Computed values

YCoF5 [C2/c, #15]
functional: PET-OMat-S (machine-learned potential)
average volume per atom: 15.0 Å^3/atom